Calculations on a V_O carrying 2 extra F atoms near the amorphous SiO2/orthorhombic HfO2(100) interface (0.7 Å from interface 1, on the orthorhombic HfO2 side) with r²SCAN (remark: one site in one model; a lower state of another sort isn't counted; includes a wider rearrangement of the stack; not checked against measurements) yield a binding energy (positive if bound) relative to 2 separate atoms of interstitial F 4.6 Å into the orthorhombic HfO2 (Fermi level at the VBM of orthorhombic HfO2) of 5.68 eV and a binding energy (positive if bound) relative to 2 separate atoms of interstitial F 4.6 Å into the orthorhombic HfO2 (Fermi level at mid-gap of orthorhombic HfO2) of 3.88 eV.